At the HSE06 level, a vacancy–Si defect pair (Va(B)–Si(B)) in c-BN (charge -1, spin 1/2, about Cs symmetry, nucleus: N with 3 B at 1.47 to 1.48 Å, 2.8 Å from the atom with the most spin, mean of 2 alike) shows a ¹⁴N A-tensor eigenvalue of smallest magnitude of 3.05 MHz, a ¹⁴N principal hyperfine coupling constant (middle by magnitude) of 3.06 MHz, a principal ¹⁴N hyperfine coupling constant of largest magnitude of 9.86 MHz and a core-polarization correction to the ¹⁴N Fermi-contact hyperfine coupling of -2.00 MHz.